Computed values

When Pt impurity at the Sigma 3 (111) symmetric tilt boundary about [11̄0] in bcc Mo (solute coverage of one atom per 0.69 nm²) is calculated with RPBE (remark: only its sign in r2SCAN was checked against measurements), the Rice-Wang ΔW_sep per solute, no solute migration to a better surface site after cleavage (< 0 embrittling) is -0.04 eV.